formula; case; method; distance between Ni and its 7th closest O neighbour [angstrom]; bond-stretching force constant k between Ni and its 7th closest O atom [eV/Å²]
baddeleyite-type hafnium oxide; nickel on the hafnium site (NiHf), defect charge -2, spin magnetic moment 2 μB; r2SCAN; 2.69; -0.7